Simulation summary

1. Sn2AgSe3 in Immm: MS0 density of states N(E) averaged over approximately E_F ± 0.2 eV 0.341 states/eV per atom